According to r2SCAN, Li3AuS2 (Ibam) has a S a-axis RMS displacement at 298 K of 0.105 angstrom, an rms vibrational amplitude of S in the b direction at 298 K of 0.107 angstrom and a r.m.s. amplitude of thermal vibration of S along the c-axis at T = 298 K of 0.108 angstrom.

According to r2SCAN, Ca4SiN4 (P21/c) (at 300 K) has a lattice thermal conductivity κ_L of an individual 100 nm crystallite along the a axis of 3.1 W/m-K, a b-axis κ_ph within one 100 nm crystallite of 2.4 W/m-K and a c-axis lattice thermal conductivity of a single 100 nm grain of 2.2 W/m-K.

At the r2SCAN level, monoclinic TlSmW2O8 (C2/c) (for T = 300 K) shows a phononic part of the thermal conductivity of 1.9 W/m-K, a k_L (no isotope scattering) of 1.9 W/m-K, a polycrystalline lattice thermal conductivity (100 nm grain size) of 1.6 W/m-K, a lattice contribution to the thermal diffusivity of 0.80 mm²/s, a constant-volume volumetric heat capacity ρc_v of 2.31 MJ/(m³ K) and a heat-capacity-weighted anharmonic linewidth-to-frequency ratio in percent of 2.1.

At the r2SCAN level, triclinic Sr4Zr4O11 (P1) shows an effective e_33 along the optimum direction of 1.70 C m⁻², a maximum d_33 over all directions of 7.3 pC/N, a maximum piezoelectric strain constant in shear of 9.4 pC/N, a magnitude of the hydrostatic piezoelectric strain constant of 4.3 pC/N, a max. longitudinal piezo voltage constant g of 15.6 mV m/N and a largest squared thickness coupling factor of 2.3 %.

At the r2SCAN level, monoclinic Sr2Cu2ZrSe5 (C2/m) (remark: may be too low, without LO-TO splitting) shows a highest lattice vibrational frequency of 228 1/cm.

At the r2SCAN+U and HSE06 level, tetragonal Sr4Mn3O8Cl2 (I4/mmm) shows a total (electronic + ionic) dielectric constant of 18.4.

At the r2SCAN level, Ba2HfO2S2 (I4/mmm) (remark: without LO-TO splitting) shows a maximum zone-center phonon frequency (no LO-TO splitting) of 367 1/cm.

At the r2SCAN level, tetragonal Cu2ZnO4 (I4_1/amd) shows a per cent change in a-axis length for a unit-cell volume change of 1 per cent of 0.10 and a percentage lattice strain Δc/c at 1% volume dilatation of 0.80.